Simulation summary

Formula; Space group; System; Theory; Bader charge of Hf (one atom 3.7 Å from the defect's centre) [e]; Bader charge of O (one atom 4.6 Å from the defect's centre) [e]; Bader charge of Hf (one atom 5.3 Å from the defect's centre) [e]
monoclinic HfO2; P21/c; Ti on Hf's site next to interstitial F, charge -1; r2SCAN meta-GGA; 2.67; -1.35; 2.65